{"formula": "MgTe", "sg": "Fm-3m", "case": "+3% biaxial strain in the (111) plane", "xc": "M06-SX", "calculated band gap [eV]": 0.97, "expt.": "unstrained MgTe (phase not stated): band gap = 3.5 eV (approximate value)"}
{"formula": "Cs2Mg2PAs", "sg": "P4mm, tetragonal", "xc": "PET-OMAD-S (machine-learned potential)", "remark": "without LO-TO splitting", "highest zone-center phonon frequency [cm⁻¹]": 304}
{"formula": "VSe2", "sg": "Pnma", "case": "on the lattice of HfSe2", "xc": "GGA-PBEsol", "density of states within about 0.4 eV of the Fermi level [states/eV per atom]": 0.806, "spin polarisation near the Fermi level [%]": 54.20, "largest spin moment on one atom [μB]": 1.402}
{"formula": "CaAuAgIn", "sg": "F-43m, cubic", "xc": "MS1", "volume [Å³ per atom]": 21.2}
{"formula": "MgY2GeO6", "sg": "R-3, rhombohedral", "xc": "GGA-PBEsol", "remark": "doubtful", "hole mass (harmonic mean over directions) [m_e]": 1.108}
{"formula": "In4NSbPAs", "sg": "Cm, monoclinic", "case": "+0.75% strain applied along the [010] axis", "xc": "PET-OMat-S+D3(BJ) (machine-learned potential)", "volume [Å³ per atom]": 25.3}
{"formula": "GaB3As3P", "sg": "P3m1, trigonal", "xc": "GGA-PBEsol", "volume [Å³ per atom]": 14.9}
{"formula": "lithium zinc orthophosphate", "sg": "I-4, tetragonal", "xc": "GGA-PBEsol", "elastic Debye temperature [K]": 423.1}
{"formula": "Au4Zn2Al", "sg": "I4/mmm", "xc": "GGA-PBEsol", "formation energy [eV per atom]": -0.23}
{"formula": "BaGaAlSe4", "sg": "P4/nbm, tetragonal", "case": "(001) biaxial strain, ε = -1.5%", "xc": "MACE-MPA-0 (machine-learned potential)", "volume [Å³ per atom]": 29.4}
{"formula": "InCu2SiS4", "sg": "I-42m, tetragonal", "xc": "TM", "density of states within about 0.2 eV of the Fermi level [states/eV per atom]": 0.247}
{"formula": "Ba2AlNbO6", "sg": "P4/mmm", "xc": "r²SCAN", "volume [Å³ per atom]": 12.9}